r²SCAN+rVV10 predicts that NaHoS<sub>2</sub>(0001) on SiC<sub>2</sub>N<sub>4</sub>(110), lattice match 2 has an interfacial work of separation of 0.0282 J/m^2, a shortest interatomic distance across the interface of 2.35 Å and an interface dipole Δ of -2.15 eV.

r²SCAN+rVV10 gives RbO(001) on AgAlO<sub>2</sub>(10-10) an interfacial work of separation of 0.401 J/m^2, a shortest interatomic distance across the interface of 3.01 Å and an interface dipole Δ of -2.51 eV.

r²SCAN+rVV10 gives CaS(100) on ThOS(001), lattice match 2 an interfacial work of separation of 0.325 J/m^2, a shortest interatomic distance across the interface of 3.34 Å and an interface dipole Δ of -0.136 eV.

r²SCAN+rVV10 predicts that Zn<sub>2</sub>SnO<sub>4</sub>(101) [spinel (111)] on CaO<sub>2</sub>H<sub>2</sub>(0001) has an interfacial work of separation of 0.970 J/m^2, a shortest interatomic distance across the interface of 1.67 Å and an interface dipole Δ of 3.15 eV.

r²SCAN+rVV10 predicts that CdSiAs<sub>2</sub>(110) on NdS<sub>2</sub>(100) has an interfacial work of separation of 0.593 J/m^2, a shortest interatomic distance across the interface of 2.32 Å and an interface dipole Δ of 0.0918 eV.

r²SCAN+rVV10 gives LaZn(110) on bcc W(110) an interfacial work of separation of 3.39 J/m^2, a shortest interatomic distance across the interface of 2.66 Å and a work function of LaZn minus that of W of -1.88 eV.

r²SCAN+rVV10 gives TiSi(210) on tetragonal MoO<sub>2</sub>(001) an interfacial work of separation of 2.68 J/m^2, a shortest interatomic distance across the interface of 1.74 Å and a work function of TiSi minus that of MoO<sub>2</sub> of 0.179 eV.

r²SCAN+rVV10 predicts that HfSe<sub>3</sub>(001) on ZnSiAs<sub>2</sub>(100) has an interfacial work of separation of 0.191 J/m^2, a shortest interatomic distance across the interface of 2.44 Å and an interface dipole Δ of -0.167 eV.

r²SCAN+rVV10 predicts that Ba<sub>3</sub>In<sub>2</sub>O<sub>6</sub>(001) on Mg<sub>3</sub>NF<sub>3</sub>(100) has an interfacial work of separation of 2.11 J/m^2, a shortest interatomic distance across the interface of 1.94 Å and an interface dipole Δ of -0.372 eV.

r²SCAN+rVV10 gives ZnRh<sub>2</sub>O<sub>4</sub>(110) on BaF<sub>2</sub>(110) an interfacial work of separation of 1.33 J/m^2, a shortest interatomic distance across the interface of 2.03 Å and an interface dipole Δ of 1.97 eV.

r²SCAN+rVV10 predicts that MgO<sub>2</sub>H<sub>2</sub>(0001) on InP(111)A, lattice match 2 has an interfacial work of separation of 0.445 J/m^2, a shortest interatomic distance across the interface of 2.31 Å and an interface dipole Δ of -2.17 eV.

r²SCAN+rVV10 predicts that Zr<sub>2</sub>InN(0001) on Ni(111) has an interfacial work of separation of 5.12 J/m^2, a shortest interatomic distance across the interface of 2.44 Å and a work function of Zr<sub>2</sub>InN minus that of Ni of -0.437 eV.

r²SCAN+rVV10 predicts that Pnma CoB(110) on Im-3m W(100), fit 3 has an interfacial work of separation of 6.12 J/m^2, a shortest interatomic distance across the interface of 2.10 Å and a work function of CoB minus that of W of 0.917 eV.

r²SCAN+rVV10 gives MgCN<sub>2</sub>(01-12) on tetragonal GeO<sub>2</sub>(101) an interfacial work of separation of 0.846 J/m^2, a shortest interatomic distance across the interface of 1.98 Å and an interface dipole Δ of -1.27 eV.

r²SCAN+rVV10 gives SrSn<sub>2</sub>As<sub>2</sub>(0001) on tetragonal MoO<sub>2</sub>(101) an interfacial work of separation of 0.743 J/m^2 and a shortest interatomic distance across the interface of 2.46 Å.

r²SCAN+rVV10 predicts that ZrPtGe(001) on Ti(0001) has an interfacial work of separation of 4.44 J/m^2, a shortest interatomic distance across the interface of 2.47 Å and a work function of ZrPtGe minus that of Ti of -0.195 eV.

r²SCAN+rVV10 predicts that Cmcm HfSi2(010) on F-43m CdTe(110) (remark: this method failed a lab check: work of separation) has an interfacial work of separation of 1.18 J/m^2.

r²SCAN+rVV10 predicts that YPO<sub>4</sub>(100) on SrIn<sub>2</sub>P<sub>2</sub>(0001) has an interfacial work of separation of 0.856 J/m^2, a shortest interatomic distance across the interface of 2.23 Å and an interface dipole Δ of -0.302 eV.

r²SCAN+rVV10 predicts that F-43m GaN(110) on Fd-3m Ag2MoO4(110) has an interfacial work of separation of 1.44 J/m^2, a shortest interatomic distance across the interface of 1.88 Å and an interface dipole Δ of -0.434 eV.

r²SCAN+rVV10 gives Fe(100) on cubic CdS(100), lattice match 2 (remark: this method failed a lab check: work of separation) an interfacial work of separation of 2.16 J/m^2.

r²SCAN+rVV10 gives hexagonal GaN(11-20) on MgAl<sub>2</sub>O<sub>4</sub>(111) an interfacial work of separation of 2.09 J/m^2, a shortest interatomic distance across the interface of 1.79 Å and an interface dipole Δ of 2.16 eV.

r²SCAN+rVV10 predicts that C2/m Sr2Ru3O10(100) on Pmmn Cu3Sn(001) has an interfacial work of separation of 1.33 J/m^2, a shortest interatomic distance across the interface of 1.97 Å and a work function of Sr<sub>2</sub>Ru<sub>3</sub>O<sub>10</sub> minus that of Cu<sub>3</sub>Sn of -0.569 eV.

r²SCAN+rVV10 predicts that YF<sub>3</sub>(010) on c-BN(110) has an interfacial work of separation of 1.16 J/m^2, a shortest interatomic distance across the interface of 1.54 Å and an interface dipole Δ of -1.06 eV.

r²SCAN+rVV10 gives TiN(100) on IrO<sub>2</sub>(110) an interfacial work of separation of 2.54 J/m^2, a shortest interatomic distance across the interface of 1.89 Å and a work function of TiN minus that of IrO<sub>2</sub> of -3.23 eV.

r²SCAN+rVV10 predicts that BaTiSi<sub>3</sub>O<sub>9</sub>(0001) on InGaO<sub>3</sub>(0001) has an interfacial work of separation of 2.32 J/m^2, a shortest interatomic distance across the interface of 1.60 Å and an interface dipole Δ of -1.29 eV.

r²SCAN+rVV10 predicts that Pm-3m BaMoO3(111) on P4/mbm Nb3Si2(111), fit 2 has an interfacial work of separation of 2.95 J/m^2, a shortest interatomic distance across the interface of 2.03 Å and a work function of BaMoO<sub>3</sub> minus that of Nb<sub>3</sub>Si<sub>2</sub> of -0.0684 eV.

r²SCAN+rVV10 predicts that Ir(111) on CaMg<sub>2</sub>Sb<sub>2</sub>(0001) (remark: this method failed a lab check: work of separation) has an interfacial work of separation of 2.08 J/m^2.

r²SCAN+rVV10 predicts that SiC(110) [F-43m] on NaBr(100) has an interfacial work of separation of 0.353 J/m^2, a shortest interatomic distance across the interface of 2.53 Å and an interface dipole Δ of 1.13 eV.

r²SCAN+rVV10 gives Ta<sub>3</sub>AlC<sub>2</sub>(0001) on PtSe<sub>2</sub>(0001), lattice match 2 an interfacial work of separation of 2.37 J/m^2, a shortest interatomic distance across the interface of 2.54 Å and a work function of Ta<sub>3</sub>AlC<sub>2</sub> minus that of PtSe<sub>2</sub> of 0.138 eV.

r²SCAN+rVV10 predicts that Pnnm In4Se3(100) on R-3 BiI3(01-12) has an interfacial work of separation of 0.520 J/m^2, a shortest interatomic distance across the interface of 2.82 Å and an interface dipole Δ of -0.756 eV.

r²SCAN+rVV10 gives I41/a HfGeO4(001) on P63mc CdBr2(0001) [4H polytype] an interfacial work of separation of 0.257 J/m^2, a shortest interatomic distance across the interface of 3.27 Å and an interface dipole Δ of 0.152 eV.

r²SCAN+rVV10 gives P-3m1 Ag2BaS2(0001) on P-3m1 AgScSe2(0001), fit 2 an interfacial work of separation of 1.22 J/m^2, a shortest interatomic distance across the interface of 2.45 Å and an interface dipole Δ of 0.725 eV.